Calculated properties

r2SCAN meta-GGA run on YTiSbO₆ (space group P3̄1c) finished: nearest neighbours (Ti–O) = 1.97 Å, nearest neighbours (Sb–O) = 1.98 Å, nearest neighbours (Y–O) = 2.31 Å
r2SCAN meta-GGA run on Nb-Ir-Ga compound NbIr₃Ga₂ (space group P4/mmm) finished: nearest neighbours (Ir–Ga) = 2.59 Å, nearest neighbours (Nb–Ir) = 2.82 Å
r2SCAN+rVV10 run on ordered Sr₀.₅Ca₀.₅SnS₂ (space group P2/m) finished: nearest neighbours (Ca–S) = 2.88 Å, nearest neighbours (Sn–S) = 2.91 Å, nearest neighbours (Sr–S) = 2.94 Å
r2SCAN+rVV10 run on RbLuGeS₃ (space group P2₁/m) finished: nearest neighbours (Ge–S) = 2.31 Å, nearest neighbours (Lu–S) = 2.63 Å, nearest neighbours (Rb–S) = 3.31 Å
r2SCAN+rVV10 run on LiTlCe2S4 (space group Cmcm) finished: nearest neighbours (Li–S) = 2.38 Å, nearest neighbours (Ce–S) = 2.83 Å, nearest neighbours (Tl–S) = 3.21 Å
r2SCAN meta-GGA run on Mg-Rh-Al compound Mg₂Rh₂Al (space group P4/mbm) finished: nearest neighbours (Rh–Al) = 2.42 Å, nearest neighbours (Mg–Rh) = 2.68 Å
r2SCAN+rVV10 run on Ba4AgAl (space group P4/mmm) finished: nearest neighbours (Ba–Ag) = 3.50 Å, nearest neighbours (Ba–Al) = 3.53 Å
r2SCAN meta-GGA run on La-Pd-Zn compound La₂Pd₆Zn (space group P3̄m1) finished: nearest neighbours (Pd–Zn) = 2.52 Å, nearest neighbours (La–Pd) = 2.96 Å
r2SCAN meta-GGA run on Ca-Ag-Al compound Ca₂Ag₃Al (space group P6₃/mmc) finished: nearest neighbours (Ag–Al) = 2.79 Å, nearest neighbours (Ca–Ag) = 3.20 Å
r2SCAN+rVV10 run on C₁₂H₁₅N₃O₇S (space group P2₁) finished: nearest neighbours (H–O) = 0.97 Å, nearest neighbours (H–N) = 1.01 Å, nearest neighbours (C–H) = 1.08 Å, nearest neighbours (C–O) = 1.24 Å, nearest neighbours (C–N) = 1.34 Å, nearest neighbours (C–C) = 1.38 Å
r2SCAN+U run on copper(II) tantalate (space group Imm2) finished: nearest neighbours (Ta–O) = 1.92 Å, nearest neighbours (Cu–O) = 2.00 Å
r2SCAN meta-GGA run on Ca-Mg-In compound Ca₃Mg₂In (space group P4/mmm) finished: nearest neighbours (Ca–In) = 3.33 Å, nearest neighbours (Ca–Mg) = 3.42 Å
r2SCAN+rVV10 run on RbLiAg2Cl4 (space group I222) finished: nearest neighbours (Li–Cl) = 2.35 Å, nearest neighbours (Ag–Cl) = 2.47 Å, nearest neighbours (Rb–Cl) = 3.25 Å
r2SCAN meta-GGA run on rubidium praseodymium promethium oxide Rb₃PrPm₂O₆ (space group C2/m) finished: nearest neighbours (Pm–O) = 2.40 Å, nearest neighbours (Pr–O) = 2.44 Å, nearest neighbours (Rb–O) = 2.93 Å
r2SCAN meta-GGA run on Sc-Ru-Ga compound ScRuGa₃ (space group Pm3̄m) finished: nearest neighbours (Ru–Ga) = 2.60 Å, nearest neighbours (Ga–Ga) = 2.72 Å, nearest neighbours (Sc–Ga) = 2.82 Å
r2SCAN+U+rVV10 run on CsMgTiBr6 (space group C2) finished: nearest neighbours (Ti–Br) = 2.59 Å, nearest neighbours (Mg–Br) = 2.64 Å, nearest neighbours (Cs–Br) = 3.56 Å